Computed values

Task: estimate the HISS result for Ca4PdO6 [No. 167].
Answer: calculated width of the largest electronic gap close to E_F 4.686 eV and calculated HOMO-LUMO energy gap ΔE_HL 4.686 eV

Q: What does DFT-PBEsol give for Mg2C3 [No. 12]?
A: The calculated width of the largest electronic gap close to E_F is 1.675 eV and the calculated HOMO-LUMO energy gap ΔE_HL is 1.675 eV.

Q: What does DFT-HSE06 give for K3YCl6 [No. 148]?
A: The calculated width of the largest electronic gap close to E_F is 6.684 eV and the calculated HOMO-LUMO energy gap ΔE_HL is 6.684 eV.

Task: estimate the DFT-HSE06 result for the point defect B(Al) in zinc-blende AlP (1 in 27) (remark: doubtful: the step to a band edge, which was taken from another method's bands, may not hold here).
Answer: calculated width of the largest electronic gap close to E_F 2.379 eV and calculated HOMO-LUMO energy gap ΔE_HL 2.379 eV
In the lab, undoped AlP (F-43m) shows a band gap of 2.45 eV (300 K).

Task: estimate the DFT-HSE06 result for the point defect In(Zn) (site 1 of 2) in Zn2SnSiAs4 [No. 82] (1 in 8).
Answer: calculated width of the largest electronic gap close to E_F 1.122 eV and calculated HOMO-LUMO energy gap ΔE_HL 0.000 eV

Q: What does DFT-PBEsol give for Ag2AsOF5 [No. 44]?
A: The calculated width of the largest electronic gap close to E_F is 1.314 eV and the calculated HOMO-LUMO energy gap ΔE_HL is 1.314 eV.

Q: What does DD-r2SCANH give for the neutral point defect V(Na) in Rb2NaP [No. 194] (32-atom cell)?
A: The calculated width of the largest electronic gap close to E_F is 0.561 eV, the calculated HOMO-LUMO energy gap ΔE_HL is 0.000 eV, the total magnetic moment per cell is 1 μ_B and the highest spin magnetic moment among all atomic sites is 0.149 μ_B.

Q: What does WC give for the point defect Rh(W) in scheelite-type CaWO4 (12.5% Rh)?
A: The calculated width of the largest electronic gap close to E_F is 1.057 eV and the calculated HOMO-LUMO energy gap ΔE_HL is 0.172 eV.